RPBE gives silver diffusion along the (10-12)[1-210] symmetric tilt grain boundary in hexagonal close-packed ruthenium (remark: the same calculation in r2SCAN missed its lab check) a migration energy of the substitutional silver–ruthenium vacancy complex along [1-210] of 2.43 eV and a migration energy of the substitutional silver–ruthenium vacancy complex along [10-1-1] of 3.08 eV. rev-vdW-DF2 predicts that CH2N* → CH2* + N* on Pt(111) (remark: this method missed its lab check) has an activation energy (Ea) relative to the adsorbed reactant state of 1.80 eV. HSE06 on r2SCAN+rVV10 geometries gives a heterobilayer with SnS2 on top of polar CuGaP2Se6 (√3×√3 on 1×1 cells, rotated by 30°, the polar layer strained to fit, the polar layer's dipole towards SnS2, which lies on its side with the Cu) (remark: not checked against measurements) a valence-band offset ΔEv (SnS2 minus polar layer) of -1.271 eV, a SnS2 VBM with respect to the vacuum level below the polar layer of -7.663 eV, a conduction band discontinuity, Ec(SnS2) − Ec(polar layer) of -0.551 eV and a SnS2 CB edge vs. vacuum below the polar layer of -5.165 eV. PBEsol gives one Fe adatom at the triangular-microfaceted B step of the Ti(0001) surface (remark: the same calculation in r2SCAN+rVV10 missed its lab check on barriers; the adatom is metastable, as it's lower once it enters or rearranges the surface; a lower route may have been missed; functionals disagree on its spin) an Ea for hopping along the step foot of 0.237 eV. rev-vdW-DF2 gives (CH3)2NNH2 on Rh(111) with 1.3 hfac nm⁻² preadsorbed (1.57 nm² cell, hfac: hexafluoroacetylacetonate) a d(N_ads–Rh_surf), shortest of 2.11 Å, an internal C-N bond length of the adsorbate of 1.48 Å and a N–N bond distance in the adsorbate of 1.49 Å. r²SCAN predicts that hydrogen-occupied oxygen vacancy (one H) in a-In-Ga-Zn-O, metal atomic ratio In:Ga:Zn = 10:1:1 (charge 0, with H bonded to Ga at 1.56 Å, and 2.81 Å from the nearest O) (remark: a learned potential made the glass) has a H Bader charge of -0.39 e. rev-vdW-DF2 gives H adatom on Si-terminated IrSi(011) (b < a < c setting) with 12.7 H nm⁻² preadsorbed (1.57 nm² cell) a Bader charge on the adsorbate (net) of -0.07 e, an adsorption-induced work function change of -0.02 eV and an upper end of the adsorbate's harmonic vibrational spectrum of 2114 1/cm. PBEsol on HSE06 geometries gives an Al_C-O_C pair in diamond (carbon) (charge -2, spin 1/2, about C1 symmetry, nucleus: Al with 1 O at 1.64 Å and 4 C at 1.81 to 2.21 Å, part of the defect, 2.5 Å from the atom with the most spin) (remark: the isotropic part lacks core polarization) a ²⁷Al Fermi contact coupling A_iso of -5.68 MHz and a ²⁷Al anisotropic hyperfine constant b (A∥ = a + 2b) of 1.15 MHz. DD-r2SCAN + one-dimensional multiphonon theory with HSE06 coupling predicts that a Ti_Hf-V_O pair in monoclinic hafnia (on the O site with 4 Hf neighbours at a mean 2.20 Å, net spin 1 μB at charge -1 and 2 μB at charge -2) (remark: from an extrapolated curve; such values missed their lab check badly, and real capture can be far faster) has a direct multiphonon electron capture cross-section at 300 K, charge state -1 of 4e-17 cm². transition-state theory with Eckart tunneling on r2SCAN-D4//ωB97X-D3(BJ) predicts that the gas-phase abstraction SiH3N(CH3)2 + NH2 → SiH3N(CH2)(CH3) + NH3 has a log₁₀ of the second-order rate constant (cm³ molecule⁻¹ s⁻¹) in the infinite-pressure limit at 100 °C of -11.8, a log₁₀ of the second-order rate constant (cm³ molecule⁻¹ s⁻¹) in the infinite-pressure limit at 200 °C of -12.0, a log₁₀ of the second-order rate constant (cm³ molecule⁻¹ s⁻¹) in the infinite-pressure limit at 300 °C of -12.1 and a log₁₀ of the second-order rate constant (cm³ molecule⁻¹ s⁻¹) in the infinite-pressure limit at 400 °C of -12.2. PBE0-D3(BJ)/SMD//B3LYP-D4 with no outer waters gives the aqueous conversion of [Cu(C2H6O2)(H2O)2]⁺ (distorted T-shaped, singlet, ligand bound by 1 alcohol OH, protonated at alcohol O and coordinated alcohol O) to [Cu(C2H6O2)(H2O)3]⁺ (tetrahedral, singlet, ligand bound by 1 alcohol OH, protonated at alcohol O and coordinated alcohol O) (balanced by liquid water; ligand, in any protonation state: ethylene glycol) (remark: not checked against measurements) a standard Gibbs energy change (ΔG°, 25 °C) of 10.3 kJ mol⁻¹. r²SCAN gives an H atom (of a hydroxyl; nearest O at 0.997 and 1.74 Å; its O has Ga at 1.87 Å (which has 4 O), Ga at 1.94 Å (5 O)) at an O vacancy holding two H (charge +2; as one H on metal and a hydroxyl; the missing O was bonded to 3 Ga; nearest metals Ga at 1.9 Å, Ga at 2.0 Å, Ga at 2.4 Å, In at 3.3 Å and Ga at 3.3 Å) in amorphous In-Ga-O with In:Ga = 1:1 (remark: such values missed their lab check, which had only other elements; a learned potential made the glass) a ²H quadrupolar coupling constant (C_Q) of 0.199 MHz and an EFG tensor asymmetry of 0.08. rev-vdW-DF2 gives the reaction Sc(Me-amd)Cp2* → Sc(Me-amd)(Cp)* + (Cp)* on Sc/Si-terminated ScSi(010) (axes c < a < b) (Me-amd: N,N'-dimethylacetamidinate) (remark: this method missed its lab check; an adsorbate's ring lies on the surface, and has nearly left its metal) an activation energy (Ea) relative to the adsorbed reactant state of 0.10 eV. r²SCAN gives a free-standing 3.03 nm thick (0001) film of hexagonal TaN (tantalum mononitride) (P-6m2, hexagonal) (21 atomic layers, both faces Ta-terminated, 300 K, current along [11-20], by projection on atomic spheres) (remark: magnetic here, unlike the bulk, perhaps spuriously; functionals differ widely on its moments; another spin state competes) a fraction of the ballistic conductance carried by layer 7 from the top (Ta) of 1.8 %, a fraction of the ballistic conductance carried by layer 8 from the top (N) of 0.1 %, a fraction of the ballistic conductance carried by layer 9 from the top (Ta) of 1.4 %, a fraction of the ballistic conductance carried by layer 10 from the top (N) of 0.2 % and a fraction of the ballistic conductance carried by layer 11 from the top (Ta) of 1.7 %. r²SCAN predicts that N_O in θ-aluminum oxide (charge +2, at a 3-fold site of O, C1 symmetry, atom: the defect's N, with 1 O and 2 Al as neighbours) has a highest local vibrational mode (LVM) frequency with only this atom allowed to move of 813 1/cm, an Einstein wavenumber along the intermediate principal axis (all other atoms fixed) of 641 1/cm and a lowest vibrational wavenumber from the single-atom partial Hessian (all other atoms frozen) of 393 1/cm. HSE06 on r2SCAN geometries gives InAlP2 (P-4m2) containing 1.4×10²¹ Zn atoms/cm³ in place of 12.5% of the Al atoms (ordered alloy, periodic array of neutral dopants, at the undoped r2SCAN lattice, no spin-orbit coupling) (remark: not checked against measurements) a depth of EF below the valence-band edge for rigid undoped-host bands with the same hole count of 0.306 eV and a DOS at the Fermi level in the rigid-band approximation (undoped host, same hole density) of 9e+21 per eV per cm³.